Computed values

At the r2SCAN+rVV10 level, the etch step CF3I(g) → CF3 (on 1 O and 1 Ti) + I (on 1 Ti), with the surface's Ti-O parted (CF3I breaking its C-I bond) on bare anatase TiO2(001) (1.28 nm² cell) (remark: the surface is metastable, as it has a lower form) shows a I-C distance at the transition state (a bond that the reaction breaks) of 2.76 Å and a lower bound on the transition state's imaginary frequency of 301 cm-1.